First-principles data

[r2SCAN+rVV10] hydroxylated monoclinic ZrO2(-111), with 4.5 bridging OH per nm², reaction SiMe2(NMe2)2 → SiMe2(NMe2)* + NMe2* (SiMe2(NMe2)2 = bis(dimethylamino)dimethylsilane), 1.33 nm² cell: Bader charge of the reacting Zr atom at the transition state = 2.68 e, Bader charge of the reacting O atom at the transition state = -1.41 e, Bader charge of the reacting Si atom at the transition state = 3.03 e, Bader charge of the reacting N atom at the transition state = -1.27 e
[r2SCAN+rVV10//rev-vdW-DF2] adsorbed SiBr4 on the Mo–Si-terminated t-MoSi2(110) surface (t = tetragonal) (remark: the same calculation in rev-vdW-DF2 missed its lab check): adsorption energy E_ads (negative = bound) = -2.35 eV, formation energy relative to HBr(g), SiH4(g) and H2(g) = -5.48 eV
[PBEsol ΔSCF on r2SCAN+rVV10 geometries] Si(100)-(2×1) slab with one OH at the same end of every dimer in a row and one H at the opposite end, C atom (in C12H33HfN4; bonded to 2 H, N and C; C-N 1.48 Å, C-C 1.51 Å) of reacted Hf(NEtMe)4 (turned into C12H33HfN4 (with H from the slab, on O)), at a coverage of 0.42/nm² (remark: its lab check passed, but had no case like this; other products may be lower): binding energy E_b of the carbon 1s level with respect to the vacuum level of the surface without adsorbates (calibrated to one measured line) = 290.59 eV
[r2SCAN+rVV10] amorphous SiO2 dried to 1.4 free OH per nm², with strained Si atoms exposed, reaction HfCl4 → HfCl3* + Cl* (opening one of the surface's Si-O bonds), simulation cell cross-section 1.45 nm² (remark: one patch of a glass that a learned potential made; the slab has a lower form): length of the new Hf-O bond in the product = 1.90 Å, length of the new Cl-Si bond in the product = 2.03 Å
[r2SCAN+rVV10] cubic rocksalt (B1) ZnO with 4.17% strontium substitution on the cation sublattice, stress-free, Zn46Sr2O48 SQS supercell, one configuration (remark: this method missed its lab check): relative energy (wurtzite phase = 0) = 159.9 meV per formula unit
[LC-ωPBE-D3(BJ)/SMD//B3LYP-D4] HF-assisted hydrolysis of the Si–F bond in SiH3-F in aqueous solution, 1 M etchant, 3 more waters treated explicitly, associative channel, distinct from the lowest-lying path found (remark: this method missed its lab check): Gibbs free energy barrier at 25 °C (largest rise from the reactants or any preceding minimum) = 64.4 kJ/mol
[DFT (r2SCAN)] interstitial H in amorphous Ga-Zn oxide (Ga:Zn = 5:1), charge -1, with H bonded to Ga at 1.58 Å, Zn at 1.85 Å, and 2.45 Å from the nearest O (remark: a learned potential made the glass; this method's wavenumbers just missed their lab check): highest harmonic vibrational frequency of H = 1878 cm-1, Bader charge of H = -0.42 e
[ωB97X-D3(BJ)] gas-phase protolysis CoCp2 + N2H4 → Co(NH2NH)Cp + CpH: entropy of activation at 298 K and 1 bar (doublet pathway, from separated reactants) = -160.2 J/(mol K), zero-point energy correction to the activation enthalpy from separated reactants (doublet pathway) = -3.2 kJ/mol
[PBE0-D3(BJ)/SMD//B3LYP-D4] Si–Si bond cleavage by water in the Si cluster model SiH(SiH3)F-SiH3 in the aqueous phase, neat H₂O, associative path, 3 added explicit H₂O (remark: this method missed its lab check; the change with temperature is unreliable): log10 of the per-bond transition state theory rate in s⁻¹ at 80 °C in pure H2O = -1.6, log10 of the per-bond transition state theory rate in s⁻¹ at 160 °C in pure H2O = -0.3
[r2SCAN+rVV10] NO adsorbed on the bare (110) facet of Mo, molecular adsorption, coverage 0.89 nm⁻²: adsorbate net charge from Bader analysis = -1.47 e, adsorption-induced work function change = 0.12 eV, unsigned net spin moment of the adsorbate by Hirshfeld population analysis = 0.00 Bohr magnetons
[optB88-vdW//rev-vdW-DF2] CH3CH2CH2CH2 adsorbed on Si-terminated C49-TiSi2(021) (axes a < c < b) (remark: the same calculation in rev-vdW-DF2 missed its lab check): formation energy relative to CH4(g) and H2(g) = 1.48 eV
[PBE0-D3(BJ)//ωB97X-D3(BJ)] gaseous In(vinyl), name: vinylindium (remark: not checked against measurements): vertical IE = 7.60 eV, IP_ad = 7.38 eV, vertical electron affinity (VEA) = 0.23 eV, EA_ad = 0.32 eV, anion VDE = 0.32 eV
[PBE0-D3(BJ)] gas-phase reaction In(OH)3 → In(OH)2 + OH (remark: not checked against measurements): bond dissociation enthalpy (BDE) at 298 K = 329.1 kJ/mol, reaction entropy at a temperature of 298 K and a pressure of 1 bar = 154 J/(mol K)
[DFT (r2SCAN)] O vacancy near the interface of orthorhombic Hf0.5Zr0.5O2(100) on amorphous SiO2, 1.8 Å into the orthorhombic Hf0.5Zr0.5O2 from interface 1, at a site bonded to 2 Hf + 1 Zr, Fermi level at the VBM of orthorhombic Hf0.5Zr0.5O2, against O2 molecules (remark: one site in one model; the defect moves or rebonds away from this site; not checked against measurements): defect formation energy in charge state +2 = -1.73 eV
[HSE06 on r2SCAN geometries] a-InGaZnO4 obtained at a quenching rate of 3 K ps⁻¹, In atom (neighbours O at 2.11, 2.12, 2.18 and 2.47 Å; H at 1.76 Å; nearest metal Zn at 3.30 Å; 1.76 Å from the defect) at an O vacancy holding two H (charge 0; as two H on metals; the missing O was bonded to 1 In, 1 Ga and 2 Zn; nearest metals Ga at 1.9 Å, Zn at 2.2 Å, In at 2.4 Å, Zn at 2.5 Å and Ga at 3.5 Å) (remark: such values missed their lab check, which had only other elements; a learned potential made the glass): nuclear quadrupole interaction constant C_Q(¹¹⁵In) = 418 MHz, electric field gradient asymmetry parameter = 0.24
[RPBE on rescaled rev-vdW-DF2 geometries] Pd_Al in NiAl(110) (Al/Ni-terminated, site depth 4.2 Å) (remark: the same calculation in rev-vdW-DF2 missed its lab check on pure metals): Pd-for-Al substitution energy vs. solid palladium and aluminum = 0.77 eV